Compound & Symmetry & Theory & Average volume per atom [Å³ per atom] \\
\hline
In$_{2}$PSb & P3m1 & GGA-PBEsol & 30 \\